DFT results

Compound; Symmetry; Case; Method; Remark; Result
TiSi2; No. 70; N_i, a < b < c; r²SCAN + defect scattering theory; not checked against measurements; "orientationally averaged specific residual resistivity (dilute limit) 13.1 μΩ cm per at.%; dilute-limit defect resistivity per at.% for current along a 13.7 μΩ cm per at.%; specific residual resistivity along the b axis (dilute limit) 12.9 μΩ cm per at.%; c-axis residual resistivity per atomic percent in the dilute limit 12.8 μΩ cm per at.%"
α-Al2O3; R-3c; Au on Al's site, charge +2; DFT (r2SCAN); such values missed their lab check, which had only other elements; "defect-induced change in the 2p binding energy of one aluminum atom 2.8 Å from the center of the defect (initial-state model, relative to the perfect crystal) 1.28 eV; average change in aluminum 2p binding energy from its perfect-crystal value for 3 atoms 2.9 Å from the defect center (initial-state approximation) 0.89 eV; average change in aluminum 2p binding energy from its perfect-crystal value for 2 atoms 3.3 Å from the defect center (initial-state approximation) 0.69 eV"
amorphous TiO2 with 4.1×10¹⁴ OH/cm²; -; reaction O-H* + HfI4 → O-HfI3* + HI, 10 Pa gas pressure, 1.46 nm² cell; transition-state theory on rev-vdW-DF2//r²SCAN+rVV10; "this method missed its lab check on sticking probabilities; one patch of a glass that a learned potential made"; "log10 of the net rate per site in s⁻¹ at 150 °C, ignoring competing reactions 4.0; log10 of the net rate per site in s⁻¹ at 250 °C, ignoring competing reactions 3.9; log10 of the net rate per site in s⁻¹ at 350 °C, ignoring competing reactions 3.9; log10 of the net rate per site in s⁻¹ at 450 °C, ignoring competing reactions 3.9"
α-quartz SiO2; No. 154; vanadium incorporated on the silicon sublattice, lowest-energy structure taken separately for each charge; DFT (r2SCAN); not checked against measurements; relaxation volume of the defect with charge 0 10.3 Å³
Ce-doped polar orthorhombic ZrO2 (Pca2₁) with Ce on 6.25% of cation sites; -; ε = -3% (biaxial), (111) film, Zr30Ce2O64 SQS supercell, uniform P reversal along the tetragonal-mediated path; DFT (LDA); not checked against measurements; "ferroelectric switching barrier 24.6 meV per formula unit; energy of the switched state relative to the initial state, with the dopant sites unchanged 10.6 meV per formula unit; spontaneous polarization Ps (half the switched charge along c) 58.4 μC cm⁻²"
amorphous oxide with a metal composition of In:Ga:Zn = 1:3:6; -; "Zn atom (bonded to 4 O; 3.13 Å from the defect) at interstitial H (charge -1; as H on metal; nearest metals Zn at 1.6 Å, Zn at 1.7 Å, Zn at 2.7 Å, Zn at 3.0 Å and Zn at 3.0 Å)"; DFT (r2SCAN); "such values missed their lab check; a learned potential made the glass; usually not the lowest form at this charge"; "⁶⁷Zn quadrupolar coupling constant C_Q 12.3 MHz; electric-field-gradient (EFG) asymmetry η 0.30"
reaction Ir(C2H4)2(acac)* + O* → Ir(C2H4)2* + CH3C(O)2CHC(CH3)O* on Ir(211); -; acac: acetylacetonate; rev-vdW-DF2; "this method missed its lab check; only an estimate, as no saddle converged"; ΔE‡ from the separately adsorbed reactants 2.09 eV
Al on Ta's site in a stack of amorphous Al2O3 between TaN(001) electrodes with 4.8 more O per nm²; -; in the electrode's outer plane at interface 1, at a site bonded to 5 N + 1 O, 8.0×10¹³ per cm²; DFT (PBEsol); "one site in one model; only its sign was checked against measurements"; ΔΦe, positive for increasing effective work function -0.02 eV
gas-phase reaction Al(Me-amd)(CH3)2 → Al(CH3)2 + Me-amd; -; Me-amd: N,N'-dimethylacetamidinate; optB88-vdW//PBE0-D3(BJ); not checked against measurements; ΔH_rxn at 298 K 469.1 kJ mol⁻¹
amorphous indium zinc oxide with an atomic In:Zn ratio of 1:3; -; "O atom (bonded to 4 Zn; 3.83 Å from the defect) at an O vacancy (charge 0; the missing O was bonded to 1 In and 3 Zn; nearest metals In at 1.7 Å, Zn at 1.8 Å, Zn at 1.9 Å, Zn at 2.3 Å and Zn at 3.4 Å)"; LAK on r²SCAN geometries; "such values missed their lab check; a learned potential made the glass"; ¹⁷O quadrupolar coupling constant C_Q 3.36 MHz
wurtzite ZnO; No. 186; Sn_i, in the lowest-lying minimum on its diffusion path; DFT (r2SCAN); "a rival form or path lies close; not checked against measurements"; "relaxation volume in charge state +2 with the Fermi level at the valence band maximum 28.8 Å³; V_rel (q = +2, EF = CBM) 32.1 Å³"
initially clean Ge(100)-p(2×2) with buckled dimers after adsorption of 0.8 HF molecules per nm²; -; reaction HF(g) → HF(surface, split or whole), 1.28 nm² slab cell; r²SCAN+rVV10; this method missed its lab check on metals; mean energy of reaction for building up this coverage from zero -1.65 eV
a free-standing (001) film of 3 cation layers cut from polar orthorhombic (Pca21) Hf0.5Zr0.5O2; -; polar axis c, Hf and Zr in alternate planes, 1×2 cell, with 1 × (O²⁻ added on the positive face and O²⁻ taken off on the negative face) per 53 Å² cell, faces named by its polarization as cut; r²SCAN+rVV10; "not checked against measurements; the film left that phase as it relaxed, and what it became depends on the search"; "excess normal force per unit width per face along the 5.04 Å cell edge (positive in tension) 0.10 N/m; excess stress per surface transverse to the 5.04 Å cell edge (positive values tensile) 2.25 N/m; excess shear stress per face along the 5.04 Å cell edge (absolute value) 2.14 N/m"
free-standing GeO2(110) (α-PbO2-type parent phase, Pbcn, No. 60, thickness of 3 cation layers); -; Miller indices referred to a 4.3 × 5.3 × 4.8 Å cell, clean surface; r²SCAN+rVV10; not checked against measurements; "average surface M–O_2c bond length 1.81 angstrom; average Bader charge on surface O atoms bonded to 2 cations -1.20 e; average surface M–O_3c bond length 1.89 angstrom; average Bader charge on surface O atoms bonded to 3 cations -1.27 e"
tetragonal (P42/nmc) HfO2 with uncompensated vacancies on 3.12% of the O sites; -; clamped to the polar phase's (111) plane at +2% biaxial strain, in its own lowest orientation, Hf32O62 cell; r²SCAN+rVV10; "not checked against measurements; the tetragonal cell is distorted, and is tetragonal only on average"; calculated energy band gap (counting any defect levels) 1.51 eV
gas-phase reaction Al(CH2CHCH2)(N(CH3)2)2 → AlH(CH2CHCH2)(N(CH3)2) + CH3NCH2; -; -; ωB97M-V//PBE0-D3(BJ); this method missed its lab check on main-group barriers; activation enthalpy at 298 K (one step) 169.7 kJ mol⁻¹
In in place of one Al atom 5.5 Å below the Al-terminated γ-TiAl(110) surface; -; indices of the four-atom cell; rev-vdW-DF2; this method missed its lab check on pure metals; formation energy of substitutional In at the Al site relative to InH3(g) − 3/2 H2(g) and Al(s) -1.51 eV
In–O bond cleavage in In(OH)2(H2O)-OIn(OH)2(H2O) (In2O3 cluster model) by two HF molecules in aqueous solution; -; via initial addition of the incoming ligand to the metal, 1 M etchant as a preformed complex, 3 added explicit waters; ωB97M-V/SMD//B3LYP-D4; "this method missed its lab check; the change with temperature is unreliable; the metal has fewer neighbors than in many solids, so may react far more easily than its film; the metal may hold too few waters; ωB97M-V's barriers on metals are below measured ones; forms with a further bridge, which can be much lower, were left out"; "Gibbs free energy barrier at 80 °C (largest rise from the reactants or any preceding minimum) 42.2 kJ mol⁻¹; log10 of the per-bond transition state theory rate in s⁻¹ at 80 °C with 1 M preformed etchant complex 6.6"
monoclinic ZrO2; P21/c; Mg on Zr's site, charge -1, spin 1/2, about C1 symmetry, nucleus: Mg with 6 O at 2.02 to 2.23 Å, part of the defect, 2.18 Å from the atom with the most spin; PBEsol on HSE06 geometries; "this charge is never the stable one; the isotropic part lacks core polarization"; "isotropic part of the ²⁵Mg hyperfine tensor 2.00 MHz; b(²⁵Mg) = (A∥ − a)/2 -0.17 MHz"
decomposition of MoOCl2* into MoOCl* and Cl* over the Mo/Si-terminated (110) facet of MoSi2 in its tetragonal phase; -; -; harmonic transition-state theory on RPBE//rev-vdW-DF2; the saddle has no imaginary mode on a rigid slab; "log10(kf/s⁻¹) at 200 °C 13.0; log10(kf/s⁻¹) at 300 °C 13.1; log10(kf/s⁻¹) at 400 °C 13.1; lg(k_rev/s⁻¹) at 300 °C, site-normalised, unit coverages 9.9"
the gas-phase dissociation AcOMe⁺ → OAc + CH3⁺; -; parent molecule: methyl acetate; ωB97M-V//ωB97X-D3(BJ); not checked against measurements; ΔE of dissociation at 0 K 3.45 eV
gaseous GeH2(thf)⁻; -; doublet, in loosely held pieces, anion of: dihydrido(tetrahydrofuran)germanium; ωB97X-D3(BJ); -; "stockholder (Hirshfeld) charge on Ge -0.53 e; Hirshfeld Nα − Nβ for the Ge atom 0.88"
RhZr2; No. 140; r2SCAN-relaxed structure; r²SCAN+SOC; the lattice has imaginary phonons at 295 K in one or more functionals; average Fermi velocity 2.82 ×10⁵ m/s
Ge dangling bond (backed by three Ge) with added OH near the interface of Al2O3 on Ge(001); -; 0.5 Å from the bottom Al2O3/Ge(001) interface (interface 2), on the Ge side; hybrid DFT (HSE06); "one site in one model; the site was built around H, so may be tight; a lower structure may be missing; not checked against measurements"; "passivation reaction energy (negative if exothermic) exchanging atoms with O2 molecules and H2 molecules (Fermi level at mid-gap of Ge) -2.90 eV; passivation energy with H2O, releasing 1/2 H2 (negative if exothermic, Fermi level at Ge midgap) -0.29 eV"
CaAl4; No. 139; N_i; PBEsol + defect scattering theory; not checked against measurements; orientationally averaged specific residual resistivity (dilute limit) 27.6 μΩ cm per at.%
low-density amorphous InGaZnO4 (5.53 g/cm³); -; "O atom (bonded to 4 In; 3.35 Å from the defect) at an O vacancy holding one H (charge -1; as H on metal; the missing O was bonded to 2 In and 1 Zn; nearest metals Zn at 1.7 Å, In at 1.7 Å, In at 2.3 Å, Zn at 3.2 Å and In at 3.3 Å)"; DFT (r2SCAN); "not checked against measurements; a learned potential made the glass; metals trap two of the electrons, and in HSE06 such forms are almost never as stable as charge +1; without the cell's charged background, about 0.2 eV higher per unit of positive charge; with the core hole its sign may differ"; "initial-state ΔBE(O 1s) vs. the O mean in the defect-free film -0.56 eV; change in the atom's initial-state O 1s binding energy on introducing the defect -0.20 eV"
bare W(110); -; C atom (bonded to 2 H and C, and to 3 W of the surface) of intact adsorbed (2,4-dimethylpentadienyl)(ethylcyclopentadienyl)ruthenium, coverage 0.88 per nm²; PBEsol ΔSCF on r²SCAN+rVV10 geometries; "not checked against measurements; partly dissociated, with a bond stretched by over 18%"; core-level C 1s binding-energy shift (relative to C bonded to 2 H, C and Ru in gaseous Ru(EtCp)(dmpd), after adding the adsorbate-free surface's work function) 0.61 eV
CH3Br/NbSi2(10-12) (Si-terminated); -; -; detailed balance with unit sticking on r²SCAN+rVV10//rev-vdW-DF2; the same calculation in rev-vdW-DF2 missed its lab check on binding energies; "log10 of the desorption rate constant in s⁻¹ at 200 °C 9.9; log10 of the desorption rate constant in s⁻¹ at 300 °C 10.8; log10 of the desorption rate constant in s⁻¹ at 400 °C 11.3"
surface reaction MoBr(ads) + H(ads) → Mo(ads) + HBr(ads) on Mo(321); -; -; r²SCAN+rVV10//rev-vdW-DF2; "the same calculation in rev-vdW-DF2 missed its lab check; no saddle, and the path may rise further; the top lies below the separated reactants or products"; forward barrier on the proposed reaction coordinate, measured from the reactants adsorbed apart from each other 2.03 eV
SiH2(NHtBu)2 adsorbed on hydroxylated bixbyite Y2O3(111), with 3.1 bridging OH per nm²; -; molecularly adsorbed at 0.52 per nm²; r²SCAN+rVV10; -; "deformation energy of the surface 0.61 eV; E_def(adsorbate) 1.98 eV; interaction energy between the deformed adsorbate and the deformed surface -4.73 eV; E_ads,nl (nonlocal dispersion part of the adsorption energy) -0.74 eV"
N on O's site in amorphous In-Ga-Zn oxide (In:Ga:Zn = 3:1:1); -; at an O site originally bonded to In at 2.03 Å, In at 2.06 Å, In at 2.09 Å; DFT (r2SCAN); "a learned potential made the glass; not checked against measurements, and a related check on crystals missed; one site in one model"; ε(-/+) − Ev 1.03 eV
clean (111) surface of platinum; -; reaction butanal → C4H7O* + H* (by C-H scission), in-plane cell area 1.07 nm²; RPBE//r²SCAN+rVV10; "r2SCAN+rVV10 missed its lab check on barriers; its electronic state is in doubt"; "activation barrier relative to the adsorbed state -0.03 eV; TS energy relative to separated reactants 0.62 eV"